{"compound": "Rh2Ge", "system": "thin film exposing the (100) face, approx. thickness 11 Å, Co instead of the outermost Rh", "method": "optB86b-vdW", "magnetic moment per atom [μB/atom]": 0.17}
{"compound": "CrCo3", "space_group": "P63/mmc", "system": "(0001) surface, 3.9 Å film", "method": "PBEsol", "remark": "doubtful", "magnetic moment per atom [μB/atom]": 0.46}
{"compound": "MnFe2Pt", "space_group": "I4/mmm", "system": "(100) face, 7.2 Å thick", "method": "HSE12s", "remark": "not the ground state", "magnetic moment per atom [μB/atom]": 2.82}
{"compound": "Ru5Co2", "space_group": "R-3m", "system": "(11-20) face, 6.6 Å thick", "method": "PBEsol", "magnetic moment per atom [μB/atom]": 0.44}
{"compound": "ZrFe4Si2", "space_group": "P42/mnm", "method": "PBEsol+SOC", "magnetic moment per atom [μB/atom]": 0.43}
{"compound": "TiNiCuAl", "system": "thin film exposing the (110) face, approx. thickness 8 Å, Co instead of the outermost Al", "method": "r2SCAN", "remark": "doubtful", "magnetic moment per atom [μB/atom]": 0.09}
{"compound": "CaMnNiP2", "space_group": "I-4m2", "system": "(100) face, 7.5 Å thick", "method": "rMS-RPBEl", "magnetic moment per atom [μB/atom]": 0.39}
{"compound": "UPS", "space_group": "P4/nmm", "system": "(100) face, 14.8 Å thick", "method": "LDA", "magnetic moment per atom [μB/atom]": 0.63}
{"compound": "NaCrSe2", "space_group": "R3m", "system": "(11-20) face, 9.3 Å thick", "method": "r2SCAN+rVV10", "magnetic moment per atom [μB/atom]": 0.75}
{"compound": "Mn3Cr5Fe3Si5", "space_group": "R3m", "method": "PBEsol", "remark": "doubtful", "magnetic moment per atom [μB/atom]": 0.01}
{"compound": "dicobalt germanide", "system": "thin film exposing the (100) face, approx. thickness 7 Å, Ni instead of the outermost Co", "method": "HISS", "magnetic moment per atom [μB/atom]": 0.90}
{"compound": "CsYMnBr6", "space_group": "P312", "method": "LDA+U+SOC", "magnetic moment per atom [μB/atom]": 0.56}
{"compound": "VInO3", "space_group": "R3c", "method": "PBEsol", "magnetic moment per atom [μB/atom]": 0.39}
{"compound": "BaGdO3", "space_group": "R-3c", "system": "(10-10) face, 5.3 Å thick", "method": "HSE06", "magnetic moment per atom [μB/atom]": 1.20}
{"compound": "europium(II) iodide", "space_group": "Pbca", "system": "(001) face, 8.1 Å thick", "method": "HSEsol", "magnetic moment per atom [μB/atom]": 2.33}
{"compound": "TiHf2NbO8", "space_group": "Cmmm", "system": "(100) face, 10.1 Å thick", "method": "r2SCAN", "magnetic moment per atom [μB/atom]": 0.08}
{"compound": "Heusler NbCo2Ga", "expt.": "saturation moment per atom 0.347 μB (at 4.2 or 5 K)", "method": "SCAN", "magnetic moment per atom [μB/atom]": 0.50}
{"compound": "manganese disulfide", "space_group": "R-3m", "system": "two-dimensional crystal, 1 monolayer", "method": "rev-vdW-DF2", "magnetic moment per atom [μB/atom]": 0.93}
{"compound": "FePt2Ni8", "space_group": "C2/m", "method": "PBEsol", "magnetic moment per atom [μB/atom]": 0.76}
{"compound": "holmium dodecaboride", "space_group": "Fm-3m", "method": "r2SCAN", "magnetic moment per atom [μB/atom]": 0.30}
{"compound": "Ni8P", "space_group": "I4/mmm", "system": "(110) face, 10.3 Å thick", "method": "HSE12s", "remark": "doubtful: the cells may be in different spin or electronic states, so their differences needn't come from the stated change", "magnetic moment per atom [μB/atom]": 0.85}
{"compound": "MnNi3Ga2", "space_group": "P-3m1", "system": "(10-10) face, 10.5 Å thick", "method": "HSE06", "magnetic moment per atom [μB/atom]": 0.97}
{"compound": "CoC4N6", "space_group": "P42/mnm", "method": "LDA+U", "magnetic moment per atom [μB/atom]": 0.27}
{"compound": "HfMnIrRh", "space_group": "F-43m", "system": "(110) surface, 8.9 Å film", "method": "r2SCAN", "magnetic moment per atom [μB/atom]": 1.11}